Crystal & Space group & Theory & Energy of mixing ΔE_mix (reference states: Cd2OS and Cd2OSe, both in space group I-42d) [meV/atom] \\
\hline
Cd4O2SeS & I-4 & r²SCANh & 2.529 \\